According to r2SCAN+U, Li4MnOF4 (I4/mmm) has a largest atomic moment of 4.12 μB, a magnetisation of 0.00 T and a lead of parallel spins over the best other order of -64 meV per magnetic atom. According to r2SCAN+U, BiCoO3 (Cc) has a largest atomic moment of 2.85 μB, a magnetisation of 0.00 T and a lead of parallel spins over the best other order of -87 meV per magnetic atom. In experiments on BiCoO3 (tetragonal, P4mm), the ordered moment is 3.24 μB (for Co). According to r2SCAN+U+rVV10, caesium manganese bromide (CsMnBr3) (P6_3/mmc) has a largest atomic moment of 4.54 μB, a magnetisation of 0.00 T and a lead of parallel spins over the best other order of -25 meV per magnetic atom. As measured, it has an ordered moment of 3.5 μB (CsNiCl3 type, for Mn, 4.5 K). According to r2SCAN+rVV10, NaEuCl4 (P-1) (remark: the magnetic order is undecided) has a largest atomic moment of 6.16 μB, a magnetisation of 0.46 T and a lead of parallel spins over the best other order of 0.0 meV per magnetic atom. At the r2SCAN+rVV10 level, Li2LaI3 (R-3m) (remark: the magnetic order is undecided) shows a largest atomic moment of 0.07 μB, a magnetisation of 0.01 T, a size of the spin polarisation at Fermi level of 15 % and a lead of parallel spins over the best other order of 2 meV per magnetic atom. According to r2SCAN, Ti3Mn3BP2 (P-62m) has a largest atomic moment of 2.29 μB, a magnetisation of 0.00 T, a size of the spin polarisation at Fermi level of 0.0 % and a lead of parallel spins over the best other order of -27.2 meV per magnetic atom. At the r2SCAN+rVV10 level, manganese monoselenide (MnSe) (P4/nmm) shows a largest atomic moment of 4.09 μB, a magnetisation of 0.00 T and a lead of parallel spins over the best other order of -348.4 meV per magnetic atom. At the r2SCAN level, Ce2IrN3 (Immm) (remark: the magnetic order is undecided) shows a largest atomic moment of 0.33 μB, a magnetisation of 0.11 T, a size of the spin polarisation at Fermi level of 53 % and a lead of parallel spins over the best other order of 1.9 meV per magnetic atom. At the r2SCAN+U level, Li2CuCoO4 (P2/m) shows a largest atomic moment of 1.00 μB, a magnetisation of 0.00 T and a lead of parallel spins over the best other order of -27 meV per magnetic atom. According to r2SCAN, TiCrH3 (P4/nmm) has a largest atomic moment of 2.37 μB, a magnetisation of 0.00 T, a size of the spin polarisation at Fermi level of 0.0 % and a lead of parallel spins over the best other order of -359 meV per magnetic atom. At the r2SCAN+U level, LiMnIO6 (R3) shows a largest atomic moment of 2.62 μB, a magnetisation of 0.39 T and a lead of parallel spins over the best other order of 3 meV per magnetic atom. At the r2SCAN+rVV10 level, La2CoSn4 (Amm2) shows a largest atomic moment of 1.26 μB, a magnetisation of 0.00 T, a size of the spin polarisation at Fermi level of 0.0 % and a lead of parallel spins over the best other order of -17 meV per magnetic atom. According to PBE, Ca2La3Ge3 (P6_3/mcm) has a largest atomic moment of 0.07 μB, a magnetisation of 0.04 T, a size of the spin polarisation at Fermi level of 33 % and a lead of parallel spins over the best other order of 9 meV per magnetic atom. At the r2SCAN level, SrBi7Te2 (R-3m) shows a largest atomic moment of 0.08 μB, a magnetisation of 0.01 T, a size of the spin polarisation at Fermi level of 33 % and a lead of parallel spins over the best other order of 0.0 meV per magnetic atom. According to r2SCAN+rVV10, MnSn3Te4 (Pm-3m) has a largest atomic moment of 4.58 μB, a magnetisation of 0.00 T, a size of the spin polarisation at Fermi level of 0.0 % and a lead of parallel spins over the best other order of -30 meV per magnetic atom. At the r2SCAN level, CrSiP (C2/m) (remark: the magnetic order is undecided) shows a largest atomic moment of 0.55 μB, a magnetisation of 0.14 T, a size of the spin polarisation at Fermi level of 26 % and a lead of parallel spins over the best other order of 1 meV per magnetic atom. According to r2SCAN, NaYCu2O4 (P4/mmm) has a largest atomic moment of 0.48 μB, a magnetisation of 0.00 T and a lead of parallel spins over the best other order of -42 meV per magnetic atom. According to r2SCAN+rVV10, HgMnS2 (P-4m2) has a largest atomic moment of 4.11 μB, a magnetisation of 0.00 T and a lead of parallel spins over the best other order of -105 meV per magnetic atom. At the PBEsol level, Ba3PtN (Cmcm) shows a largest atomic moment of 0.02 μB, a magnetisation of 0.03 T and a size of the spin polarisation at Fermi level of 12 %. According to r2SCAN+rVV10, CoSeI (Pmmn) (remark: the magnetic order is undecided) has a largest atomic moment of 0.22 μB, a magnetisation of 0.01 T, a size of the spin polarisation at Fermi level of 30 % and a lead of parallel spins over the best other order of 1 meV per magnetic atom. According to r2SCAN, ScTiN (P3m1) has a largest atomic moment of 0.10 μB, a magnetisation of 0.09 T and a size of the spin polarisation at Fermi level of 54 %. At the r2SCAN+U level, MgCr2O4 (Cmcm) shows a largest atomic moment of 2.38 μB, a magnetisation of 0.00 T and a lead of parallel spins over the best other order of -61 meV per magnetic atom. In experiments on MgCr2O4 (phase not stated), the ordered moment is 2.63 μB (for Cr, 4.2 K). At the r2SCAN level, LuMnSb (R3m) shows a largest atomic moment of 3.32 μB and a size of the spin polarisation at Fermi level of 98 %.